First-principles data

compound  symmetry  theory  arithmetic mean of the Voigt and Reuss shear moduli [GPa]  Hill-averaged Young's modulus [GPa]  elastic modulus C11 [GPa]  elastic modulus C12 [GPa]  elastic modulus C13 [GPa]
Cs2PoCl2Br4  I4/mmm  DFT-PBEsol  5.98  15.14  20.22  5.51  7.22